DFT results

Formula; System; Theory; Remark; Result
Si(111) with a monolayer of H (one on each outermost Si atom); etch step (*Si)3Si(OCH3) + HF(g) → (*Si)2SiF(OCH3) + *SiH (HF breaking the Si-Si back bond), periodic slab with a lateral area of 1.15 nm²; RPBE//r2SCAN+rVV10; r2SCAN+rVV10 missed its lab check on barriers; "activation barrier (from the adsorbed state) 2.01 eV; transition-state energy (relative to the separated reactants) 1.83 eV; reverse barrier 1.86 eV"
an adlayer of atomic Al on Al/Cu-terminated θ-CuAl2(101); 1.41 nm² cell; RPBE//rev-vdW-DF2; "not checked against measurements; lies above a mixture of thinner and denser layers in rev-vdW-DF2"; "mean formation energy per adsorbate (6.4 per nm², against Al(s)) 0.02 eV; mean formation energy per adsorbate (8.5 per nm², against Al(s)) 0.00 eV; mean formation energy per adsorbate (10.7 per nm², against Al(s)) -0.02 eV"
bare Al(111); ordered monolayer of the sulfonic acid C6H6O3S (R-SO3H → RSO3* + ½ H2, R = phenyl), 3.63 molecules per nm², 1 per cell; rev-vdW-DF2; -; "mean number of bonds to the surface 2 per molecule; mean bond length from the molecule's O to the surface's Al 1.96 Å"
vacant N site near the boundary between Al2SiO5 and GaN(0001); 6.1 Å into the GaN from interface 2, the N face, (000-1), of GaN against Al2SiO5, at a site bonded to 4 Ga, Fermi level at the VBM of GaN, against N2 molecules; r²SCAN; "one site in one model; not checked against measurements"; "formation energy (charge +2) 1.34 eV; formation energy (charge +1) 1.56 eV; formation energy (charge 0) 4.24 eV; formation energy (charge -1) 6.87 eV"